Computed values

With ωB97X-D3(BJ), we obtain for the transition state of the gas-phase ligand exchange Ru(Me-amd)2(CO)2 + Si2H6 → RuH(Me-amd)(CO)2 + CH3NC(CH3)N(CH3)SiH2SiH3 (singlet path, step 2 of 2; Me-amd: N,N'-dimethylacetamidinate) a Si–N separation for the bond created by the reaction of 1.96 Å and a Mayer bond order of the Si–N bond formed in the reaction of 0.58.
Calculations on the reaction CH2NH* → CH2N* + H* on Mo/Si-terminated tetragonal MoSi2(110) with rev-vdW-DF2 (remark: this method missed its lab check) yield an energy barrier for the surface reaction from the adsorbed initial state of 1.46 eV and a saddle-point energy with respect to the gaseous reactant of -0.71 eV.
Calculations on an O atom (neighbours In at 2.04 Å (which has 5 O), In at 2.14 Å (6 O), In at 2.17 Å (6 O)) in amorphous InGaZnO_x (In/Ga/Zn molar ratio 10/1/1) (defect-free, quenched sample 3, rearranged to a lower form, 1 eV broadening, energy scale calibrated to ZnO's measured peak) with LAK with a full core hole on r2SCAN geometries (remark: such values missed their lab check; a learned potential made the glass) yield a photon energy at which the O K-edge absorption cross section first reaches 0.25 Mb of 531.44 eV, an O K-edge XAS intensity-weighted average energy (IWAE, 528–548 eV) of 538.27 eV, a 1st peak energy in O K-XANES (of 3 peaks) of 533.4 eV, an O K-edge absorption peak energy (2nd of 3 peaks) of 536.1 eV and an energy of the 3rd of 3 absorption maxima at the oxygen K edge of 538.4 eV.
Calculations on tetrakis(dimethylamido)hafnium adsorbed on a full inhibitor layer of bis(dimethylamino)dimethylsilane (bound by SiMe2(NMe2)2 + 2 H* → SiC4H13N* + C2H7N; 2.0 per nm²), less one molecule per cell, on amorphous WO3 with 4.1 OH per nm² (a model of tungsten's native oxide) (1.46 nm² cell, gas at 10 Pa) with transition-state theory on rev-vdW-DF2//r2SCAN+rVV10 (remark: not checked against measurements; one patch of a glass that a learned potential made; with estimated vibrations) yield a log10 of the equilibrium fractional coverage by the intact molecule at 250 °C, ignoring reactions of -8.2.
Calculations on tricarbonyl(2,3-dimethylbutadiene)ruthenium adsorbed on a full inhibitor layer of acetic acid (bound by AcOH → C2H3O2* + ½ H2; 6.7 per nm²), less one molecule per cell, on pristine Cu(111) (1.48 nm² cell) with transition-state theory on r2SCAN+rVV10 (remark: not checked against measurements; the inhibitors move aside, over an unknown barrier; with estimated vibrations) yield a log10 of the rate coefficient for molecular desorption in s⁻¹ at 150 °C of 12.2.
With DFT (r2SCAN), we obtain for tantalum (Im-3m) (in biaxial tension in (100), equal strains in the plane, free along its normal) an elastic strain energy per atom under a biaxial strain of 5% of 48.5 meV/atom, an elastic strain energy per atom under a biaxial strain of 6% of 62.9 meV/atom, an elastic strain energy per atom under a biaxial strain of 8% of 102.6 meV/atom, an elastic strain energy per atom under a biaxial strain of 10% of 163.2 meV/atom, an elastic strain energy per atom under a biaxial strain of 12% of 244.7 meV/atom and an elastic strain energy per atom under a biaxial strain of 14% of 344.1 meV/atom.
With B2GP-PLYP-D3(BJ)//ωB97X-D3(BJ), we obtain for electron-impact cracking of TaCl₅(OH₂) gas to TaCl₅⁺ + H₂O + 2e⁻ (remark: not checked against measurements) a thermochemical onset at 0 K of 10.97 eV.
Calculations on the reaction AlH2(Me-amd)* → AlH(Me-amd)* + H* on Rh(111) (Me-amd: N,N'-dimethylacetamidinate) with r2SCAN+rVV10//rev-vdW-DF2 (remark: this method puts whole depositions too far uphill; a bond is so stretched that an adsorbate may be little more than its pieces; the slab's lower magnetic state isn't used) yield a Δ_rE for separately adsorbed species of -0.13 eV.
With r2SCAN-D4/SMD//B3LYP-D4, we obtain for cleavage of the W–O bond by the oxygen atom of NH₂OH in a WO₂(OH)-OWO₂OH cluster representing WO₃ in water (3 further explicit waters, etchant at 1 mol/L, a path on which the metal first binds the new group) (remark: this method missed its lab check; the change with temperature is unreliable; rough, as its top isn't a saddle; B3LYP-D4 and ωB97M-V disagree, so the saddle may be misplaced; the metal has fewer neighbors than in many solids, so may react far more easily than its film; the metal may hold too few waters; ωB97M-V's barriers on metals are below measured ones; forms with a further bridge, which can be much lower, were left out) a log10 of the per-bond transition state theory rate in s⁻¹ at 80 °C in 1 M etchant of 4.6.
With HSE06 on r2SCAN geometries, we obtain for B_C at the C core of the basal-plane 30° Shockley partial dislocation in silicon carbide (P6₃mc) (4H polytype, Burgers vector 1/3⟨1-100⟩, line along ⟨11-20⟩, glide plane (0001), core structure: glide set, with its core atoms paired along the line, one defect per 12.3 Å of line) (remark: the same calculation in r2SCAN missed its lab check in Si) a defect–dislocation binding energy for q = -1, positive for attraction of 0.88 eV, a defect–dislocation binding energy for q = +1, positive for attraction of 2.34 eV and a defect–dislocation binding energy for q = 0, positive for attraction of 1.52 eV.
Calculations on the reaction O-HfCl3* + iPrOH → O-HfCl2(OiPr)* + HCl (co-reactant's ligand exchange; following O-H* + HfCl4 → O-HfCl3* + HCl; the grafted Hf is bonded to one O and one OH of the surface) on hydroxylated α-cristobalite SiO₂(101) with 4.9 single silanols per nm² (1.63 nm² cell) with transition-state theory on r2SCAN+rVV10 (remark: this method missed its lab check on barriers; the products lie above the transition state) yield a log10 k (s⁻¹) for barrier crossing from the adsorbed state, 400 °C of 6.6.
Calculations on Al(CH₂CHCH₂)(CH₃)* dissociation into Al(CH₃)* and CH₂CHCH₂* on the Al/Ni-terminated NiAl(110) surface with r2SCAN+rVV10//rev-vdW-DF2 (remark: the same calculation in rev-vdW-DF2 missed its lab check; no saddle was found on the path) yield an energy barrier of the proposed pathway from the adsorbed reactant of 0.03 eV.
With PBEsol + Boltzmann transport with electron-phonon scattering, we obtain for L12 AgPt₃ (Pm-3m) (remark: the same calculation in r2SCAN missed its lab check) an electron-phonon resistivity ρ_e-ph at T = 295 K of 7.59 μΩ·cm and a carrier mean free path of the electrons at 295 K, as the ρλ product over the electron-phonon resistivity of 8.86 nm.
Calculations on the reaction GeH2* → Ge* + H2(g) (elimination from an adsorbed fragment; the group's H leaves with one of its own H atoms) bridging the two atoms of one dimer (Ge and Ge) on clean Ge(001)-(2×1) apart from the reaction site (2.56 nm² cell) with rev-vdW-DF2//r2SCAN+rVV10 (remark: not checked against measurements; the surface rearranged as it relaxed) yield a ΔE_rxn (separated products) of 0.23 eV, a ΔE_rxn (adsorbed products, before desorption) of 0.18 eV and an energy required to desorb the gaseous product of 0.05 eV.
Calculations on an unsupported 6-cation-layer (011) slab cleaved from ferroelectric o-HfO₂ (Pca21) (polar axis c, with 1 × (F⁻ added on the positive face and O replaced by F on the negative face) per 37 Å² cell) with HSE06 on r2SCAN+rVV10 geometries (remark: not checked against measurements; the k-mesh can miss a band edge) yield an E_vac − E_CBM(bulk) at the positive polar face of 3.34 eV and a bulk-referenced electron affinity (negative polarization face) of 1.25 eV.
Calculations on an O atom (neighbours Ga at 1.85 Å (which has 4 O), Zn at 1.90 Å (4 O), Ga at 2.09 Å (5 O); 3.48 Å from the defect) at an O vacancy (charge +2; the missing O was bonded to 3 Ga; nearest metals Ga at 1.7 Å, Ga at 1.9 Å, Zn at 3.1 Å, Zn at 3.3 Å and Ga at 3.4 Å) in amorphous InGaZnO_x (In/Ga/Zn molar ratio 1/3/2) with DFT (r2SCAN) (remark: not checked against measurements; a learned potential made the glass; includes a lasting rearrangement of the glass; without the cell's charged background, about 0.2 eV higher per unit of positive charge; with the core hole its sign may differ) yield an initial-state chemical shift of the O 1s binding energy from its mean in the defect-free film of -0.45 eV and a ΔE_B(O 1s, initial state) with respect to the same site in the defect-free cell of -1.10 eV.
Calculations on an In atom (bonded to 5 O; 3.48 Å from the defect) at an O vacancy holding one H (charge +1; as H on metal; the missing O was bonded to 3 In and 1 Ga; nearest metals In at 2.2 Å, In at 2.3 Å, Zn at 2.8 Å, In at 2.8 Å and Ga at 3.3 Å) in amorphous InGaZnO_x (In/Ga/Zn molar ratio 4/1/1) with HSE06 on r2SCAN geometries (remark: such values missed their lab check, which had only other elements; a learned potential made the glass) yield an indium-115 quadrupolar coupling C_Q of 221 MHz.
With HSE06 on r2SCAN+rVV10 geometries, we obtain for antipolar orthorhombic (Pbca) HfO2 with W on 12.5% of the cation sites and compensating vacancies on 6.25% of the cation sites (stress-free, one quasi-random Hf26W4O64 cell) (remark: not checked against measurements) a shift of the highest occupied level from its position in the polar Pca2_1 phase, using anion alignment of 0.02 eV and a conduction-band-minimum shift from the polar Pca21 phase's value, anion-aligned of -0.40 eV.
With ωB97M-V//ωB97X-D3(BJ), we obtain for the process BFI₂(g) + e⁻ → BI₂(g) + F⁺(g) + 2e⁻ (remark: not checked against measurements) a thermochemical onset at 0 K of 24.44 eV.
Calculations on the aqueous reaction Si(NH2)2(SiH3)(NHSiH3) + H3PO4 → SiH3(NH2) + Si(NH2)2(SiH3)(OP(O)(OH)2) (undissociated molecules at 1 mol/L in pure water, no explicit solvent) with ωB97M-V/SMD//B3LYP-D4 (remark: checked against only a few measurements) yield a reaction free energy at 25 °C of -61.3 kJ mol⁻¹ and a reaction energy (electronic, no ZPE or thermal corrections) of -74.2 kJ mol⁻¹.
Calculations on the transition state of the gas-phase ligand exchange WOCl4 + SiH2Cl2 → WH(O)Cl3 + SiHCl3 (singlet path) with ωB97X-D3(BJ) yield a Si···Cl separation in the nascent bond of 2.30 Å and a Si–Cl Mayer bond order (forming bond) of 0.72.
Calculations on substitutional mercury on the zirconium site in monoclinic zirconia (net spin 0 μB at charge 0 and 1 μB at charge -1, in a metastable form at charge -1) with hybrid DFT (HSE06) (remark: one charge is never the lowest (negative U); such values missed their lab check) yield a reorganization energy in charge state 0, from the optimized geometry of charge state -1 of 1.44 eV, a Huang–Rhys factor S for relaxation in charge state 0 from the geometry of charge state -1 of 85, a ħΩ (charge 0, 0/-1 configuration coordinate) of 14 meV, a reorganization energy in charge state -1, from the optimized geometry of charge state 0 of 1.22 eV, a Huang–Rhys factor S for relaxation in charge state -1 from the geometry of charge state 0 of 75 and a ħΩ (charge -1, 0/-1 configuration coordinate) of 13 meV.
With B2GP-PLYP-D3(BJ)//ωB97X-D3(BJ), we obtain for the gas-phase dissociative ionization e⁻ + Hf(tBu)(OMe)3 → Hf(OMe)3 + tBu⁺ + 2 e⁻ (remark: not checked against measurements) a thermochemical onset at 0 K of 9.67 eV.
With DFT (r2SCAN), we obtain for substitutional manganese on the silicon site in zincblende SiGe (an ordered alloy, net spin 2 μB at charge +1 and 3 μB at charge 0) (remark: may be a broken-symmetry spin state; one charge would lose its carrier to a band; this method missed its lab check) a charge-state transition level (0/+) referenced to the VBM of -0.04 eV and a charge-state transition level (0/+) under the CBM of 0.82 eV.